DFT results

r2SCAN predicts that a Zn substitutional on Au (ZnAu) (site 1 of 3) in Mg4YAu5 (P4/mmm, #123) (1 in 20) has a substitution energy of 0.93 eV.
HSE06 gives the neutral Pb self-interstitial (Pb_i) in Pb6SSe3Te2 (C2/m, #12) (36-atom cell) a largest shift of a host atom of 1.359 Å.
PBEsol predicts that I substituting for S (site 4 of 6) in a sheet of Sb3AsS6 (1 in 18) (remark: doubtful) has a substitution energy of 0.54 eV.
HSE06 predicts that the (010) surface of CsSnF3 (Pnma) (9.0 Å film) has an ionization potential of 5.92 eV.
HISS gives ScCuIn(11-20) surface (P63/mmc, #194) (6.7 Å film) a work function of 4.39 eV.
r2SCAN gives Y4Fe4InGa (C2/m, #12) a density of states within about 0.4 eV of the Fermi level of 0.813 states/eV per atom, a shear modulus (Hill average) of 38.26 GPa, a Young's modulus (Hill average) of 100.0 GPa, an energy of mixing from Y2Fe2In and Y2Fe2Ga in the Cmmm structure of 8.766 meV/atom, a Poisson's ratio (Hill average) of 0.307 and a longitudinal speed of sound in a polycrystal of 4.656 km/s.
LDA predicts that the neutral Mn self-interstitial (Mn_i) in MgMnSn4 (Fmmm, #69) (24-atom cell) has a density of states within about 0.4 eV of the Fermi level of 0.618 states/eV per atom, a spin polarisation near the Fermi level of -0.17 %, a net spin moment of the cell of 2.651 μB and a largest spin moment on one atom of 2.621 μB.
PBEsol predicts that InAl3AsP3 (Pmm2) has a transverse speed of sound in a polycrystal of 3.448 km/s and an elastic Debye temperature of 407.0 K.
PBEsol predicts that YHf4Ru5 (P4/mmm, #123) (remark: without LO-TO splitting) has a top optical phonon of 226 cm⁻¹.
OFR2 gives Ba4Au3Al (Pmm2, #25) a density of states within about 0.4 eV of the Fermi level of 0.791 states/eV per atom.
TASK predicts that a Ge substitutional on O (GeO) (site 3 of 3) in SrTa4O11 (P6322, #182) (1 in 22) has a theoretical widest gap near the Fermi level of 2.584 eV and a theoretical gap between filled and empty levels of 1.185 eV.
optB88-vdW gives neutral antisite Se on the Pt sublattice (SePt) in TaPtSe2Te2 (P-3m1, #164) (24-atom cell, from the pure elements) (remark: doubtful: it includes the strain energy of another functional's geometry) a defect formation energy of 1.59 eV.
optB86b-vdW predicts that Y2Fe2Ga (P2/m, #10) has a density of states within about 0.4 eV of the Fermi level of 0.976 states/eV per atom.
HSE06 predicts that KTlCu2Cl4 (I222, #23) has a theoretical smallest direct gap of 4.123 eV.
r2SCAN gives Ge3Te4(001) surface (C2/m, #12) (12.4 Å film) a work function of 4.96 eV.
HSE06 predicts that Sc3CoRh2Pt6 (C2/m, #12) has a net moment of 0.28 μB per atom.
HSE06 predicts that BaCu2O3 (Cmmm, #65) has a density of states within about 0.4 eV of the Fermi level of 0.238 states/eV per atom.
SOGGA gives a neutral interstitial O atom (O_i) in Ta3S2 (I4/mmm, #139) (25-atom cell) a density of states within about 0.4 eV of the Fermi level of 0.588 states/eV per atom.
EV93 gives Co substituting for B in cubic BAs (F-43m) (1 in 27) a net spin moment of the cell of 1.998 μB and a largest spin moment on one atom of 1.355 μB.
PBEsol predicts that V2TaNb2C5(110) surface (C2/m, #12) (11.6 Å film) has a theoretical band gap of 0.00 eV.
r2SCAN+D3(BJ)-ATM predicts that SrScAgSeTe2 (Cmcm, #63) has a hole mass (harmonic mean over directions) of 0.315 m_e.
PBEsol gives a Pd substitutional on Mg (PdMg) in rocksalt MgO (1 in 27) a net spin moment of the cell of 2 μB and a largest spin moment on one atom of 1.213 μB.
r2SCAN predicts that Hf2RuGe2 (P4/mbm, #127) has a lattice constant a of 6.419 Å, a lattice constant c of 4.129 Å, a density of 11.78 g/cm³, a mean distance to the nearest neighbour of 2.568 Å and a shortest distance between two atoms of 2.488 Å.
HSE06 predicts that an In substitutional on Zn (InZn) in CaZn2Ga3 (P6/mmm, #191) (1 in 12) has a substitution energy of 0.67 eV.
rev-vdW-DF2 gives Bi5SbSe3Te6 (Cm, #8) (remark: doubtful: the gap is so narrow that the bands may be inverted) a mean electron mass of 0.10 electron masses.
r2SCAN+D4 predicts that Cu3AgAl4O8 (R-3m, #166) has a hole mass (harmonic mean over directions) of 1.050 m_e, a highest zone-centre vibration of the computed cell of 765.6 cm⁻¹ and an energy of mixing from CuAlO2 and AgAlO2 in the R-3m structure of 13.23 meV/atom.
r2SCAN+D3(BJ) gives neutral antisite Te on the S sublattice (Te_S) (site 6 of 7) in Mo2V2S7Te (P3m1, #156) (36-atom cell) (remark: doubtful) a density of states within about 0.4 eV of the Fermi level of 0.206 states/eV per atom.
HSE06 predicts that the (010) surface of Ag2TeS3 (Cc) (11.4 Å film) has a surface energy of 0.20 J/m².
r2SCAN+D3(BJ) gives the (010) surface of Li3AlGa2O6 (Cm) (13.8 Å film) an ionization potential of 6.13 eV.
M08-HX gives Zn3Ga2Ge3N8 (P-4, #81) a theoretical widest gap near the Fermi level of 5.912 eV and a theoretical gap between filled and empty levels of 5.912 eV.
SevenNet-l3i5 (machine-learned potential) gives MnCu3Al4 (P4/mmm, #123) a shear modulus (Hill average) of 28.71 GPa, a Young's modulus (Hill average) of 80.19 GPa, an elastic constant C11 of 182.8 GPa, an elastic constant C12 of 105.5 GPa, an elastic constant C13 of 123.2 GPa and an elastic constant C33 of 125.5 GPa.
r2SCAN predicts that Ru3Pt5(110) surface (P4/mmm, #123) (5.8 Å film) has a work function of 5.30 eV.